Simulation summary

* low-density non-crystalline InGaZnO4 (mass density 5.24 g/cm³), O atom (bonded to 2 In, 1 Ga and 1 Zn; 2.65 Å from the defect) at interstitial H (charge -1; as H on metal; nearest metals Ga at 1.6 Å, Ga at 2.5 Å, In at 2.7 Å, Ga at 3.2 Å and Ga at 3.8 Å): DFT (r2SCAN) (remark: such values missed their lab check; a learned potential made the glass; usually not the lowest form at this charge) nuclear quadrupole coupling constant C_Q of ¹⁷O 2.44 MHz, EFG asymmetry parameter η 0.19